formula, symmetry, theory, remark, result
CoTiO₃F, "Cc, #9", r2SCAN+U, -, largest atomic moment 2.92 μB; magnetisation 0.00 T; lead of parallel spins over the best other order -101 meV per magnetic atom
NbVN₂, "P6₃/mmc, #194", r2SCAN, the magnetic order is undecided, largest atomic moment 1.42 μB; magnetisation 0.00 T; size of the spin polarisation at Fermi level 0.00 %